First-principles data

Within r²SCAN+U+rVV10, CdMnGeO4 (Pnma) is found to have a shear modulus of elasticity of 36.9 GPa and an E-modulus of 101 GPa. ZnGa2SiN4 (Pc) was studied in r2SCAN meta-GGA, where its E_f equals -0.80 eV per atom. β-BaCu2S2 was studied in HSE06 hybrid DFT, where its computed band gap equals 1.44 eV. When BaCu2S2 (phase not stated) is measured, the band gap is 2.3 eV. Sr3As4O12Br2 (P-3) was studied in HSE06 hybrid DFT, where its computed band gap equals 4.64 eV. BaGa2BiAs (P2_1/m) was studied in r²SCAN+rVV10, where its E_f equals -0.59 eV per atom. Within r2SCAN meta-GGA, CaMn4Al8 (I4/mmm) is found to have an atomic volume of 16.0 Å3/atom. Within r2SCAN meta-GGA, VPt2Al3 (P2_1/m) is found to have a ρ of 9.50 g cm⁻³, a decomposition energy ΔE_d (compound minus competing phases) of 13 meV atom⁻¹, an E_coh of 5.39 eV per atom and a density of states at the Fermi level of 0.20 per eV per atom. Within r²SCAN+rVV10, RuIr2O7 (C2221) is found to have an atomic volume of 10.4 Å3/atom. Within r2SCAN meta-GGA, K4CdSbAs (R3m) is found to have an E_f of -0.55 eV per atom. Within G0W0@r²SCAN (with r²SCAN's spin-orbit coupling added), Li2HgSiTe4 (I-42m) is found to have a computed lowest direct G₀W₀ quasiparticle gap including SOC of 1.72 eV and a computed energy of the minimum direct gap above E_g in G₀W₀ with SO coupling of 0.00 eV. Ti3SiO6 (P-1) was studied in r²SCAN+U, where its ρ equals 4.12 g cm⁻³ and its decomposition energy ΔE_d (compound minus competing phases) equals 32 meV atom⁻¹. Within the relaxation of a second structure type (r²SCAN+rVV10), CsInO2 (I-42d) is found to have a computed change in the Kohn–Sham gap on adopting the α-NaFeO2 structure type of 0.32 eV and a V(α-NaFeO2 type)/V(original phase) − 1 of -18.4 %. a (210)-oriented Mn2NbSn surface (Fm-3m) was studied in r2SCAN meta-GGA, where its work function φ equals 4.03 eV. Within r2SCAN meta-GGA, Ga2HfTaN5 (Pm) is found to have an atomic volume of 11.5 Å3/atom. Within r²SCAN+rVV10, NbAsS5 (C2) is found to have a computed smallest valence-to-conduction band separation at the same k-point of 1.29 eV. La2AgIn (Fm-3m) was studied in r2SCAN meta-GGA, where its E_f equals -0.45 eV per atom. Within r2SCAN meta-GGA, ScVWO7 (P21/c) is found to have a computed band gap of 2.78 eV. Within r2SCAN meta-GGA, GeMo2N4 (Pca2_1) (ISPIN = 1) is found to have an E_f of -0.33 eV per atom. FeInZr2AsO5 (P2_1/c) (double counting: following, bands: r2scan, kelvin: 600) was studied in r²SCAN+DMFT at 600 K, where its proportion of states on the magnetic ions at the poorer edge of the DMFT band gap, defined as 0 if the gap is absent or set by a broad band equals 0.00 %. CrWO3 (R-3) was studied in r²SCAN linear response, Monte Carlo, where its Néel temperature from linear-response theory equals 704 K. Within r2SCAN meta-GGA, TiTa3C (Pm) is found to have an E_f of -0.35 eV per atom. (ClO2F)(ClO3F) (P2_12_12_1) was studied in r²SCAN+rVV10, where its magnetization M equals 0.00 μB per atom. Within r²SCAN+rVV10, AuSb4P5 (P1) is found to have a ρ of 5.75 g cm⁻³, a decomposition energy ΔE_d (compound minus competing phases) of 57 meV atom⁻¹, an E_coh of 3.25 eV per atom and a density of states at the Fermi level of 0.18 per eV per atom. Within r²SCAN+rVV10, Li3CaCuTe3 (P2_1/m) is found to have a shear modulus of elasticity of 23 GPa and an E-modulus of 58 GPa. The (10-10) surface of Hf3SiC2 (P63/mmc) was studied in r2SCAN meta-GGA, where its work function φ equals 3.36 eV. Within r²SCAN+U, Mg3VO4 (R-3m) is found to have a minimum directional electron effective mass of 0.39 m₀, a m*_e along the heaviest axis of 0.39 m₀, a vertical energy gap from the conduction band edge to the next band up of 1.13 eV, a minimum CB to CB+1 separation ΔE_min around the CBM of 0.99 eV, an energy separation between the CBM and the opposite-spin conduction band edge of 0.00 eV and a hole effective mass in the lightest direction of 4.25 m₀. Within r²SCAN+rVV10, AgSi2As3 (Cc) (no spin) is found to have an atomic volume of 22.0 Å3/atom. Y2ScNi2Bi5 (P-4m2) was studied in r²SCAN+rVV10, where its atomic volume equals 24.6 Å3/atom. Cd(OH)Cl (P3m1) was studied in r²SCAN+rVV10, where its magnetization M equals 0.00 μB per atom. a (111)-oriented MnFe3 surface (Fm-3m) was studied in r2SCAN meta-GGA, where its γ_surf equals 2.24 J m⁻². Within r2SCAN meta-GGA, the (10-10) surface of ZnZrN2 (P63mc) (another cut) is found to have a γ_surf of 1.81 J m⁻². AgThNTe (P4/nmm) was studied in r²SCAN, harmonic, where its softest optical mode frequency at the Γ point (r2SCAN, negative for an unstable mode) equals 40 cm⁻¹, its frequency of the top phonon branch at Γ at the r2SCAN level, ignoring LO-TO splitting equals 516 cm⁻¹, its lowest phonon frequency at cell-doubling wave vectors from r2SCAN (negative values denote imaginary modes) equals 25 cm⁻¹, its max. imag. phonon freq. (r2SCAN, listed as negative, 0 if none) equals 0 cm⁻¹, its highest lattice vibrational frequency from the r2SCAN meta-GGA equals 630 cm⁻¹ and its r²SCAN mean phonon frequency equals 184 cm⁻¹.